Simulation summary

NaTbO2 (I41/amd), (100) surface; band alignment (HSE06, as a correction to r²SCAN+rVV10) (remark: 4f levels left out); lowest carrier injection barrier from GaAs calculated with the HSE06 hybrid functional 0.18 eV; HSE06 valence band offset (hole barrier) from GaAs at the most stable surface 0.18 eV; HSE06 CBO vs. GaAs at the lowest-energy facet 4.02 eV
Tl2PbBe2F8 (thallium lead beryllium fluoride) (#166), (0001) slab; band alignment (HSE06, as a correction to r²SCAN+rVV10) (remark: the crystal distorts in a learned potential); lowest carrier injection barrier from GaAs calculated with the HSE06 hybrid functional 1.60 eV; HSE06 valence band offset (hole barrier) from GaAs at the most stable surface 1.60 eV; HSE06 CBO vs. GaAs at the lowest-energy facet 2.61 eV
TbOBr(0001) surface (#166); band alignment (HSE06, as a correction to r²SCAN+rVV10) (remark: 4f levels left out); lowest carrier injection barrier from GaAs calculated with the HSE06 hybrid functional -0.68 eV; HSE06 valence band offset (hole barrier) from GaAs at the most stable surface 2.83 eV; HSE06 CBO vs. GaAs at the lowest-energy facet -0.68 eV
Rb2HgCl2F2(001) surface (#139); band alignment (HSE06, as a correction to r²SCAN+rVV10); lowest carrier injection barrier from GaAs calculated with the HSE06 hybrid functional 0.40 eV; HSE06 valence band offset (hole barrier) from GaAs at the most stable surface 1.74 eV; HSE06 CBO vs. GaAs at the lowest-energy facet 0.40 eV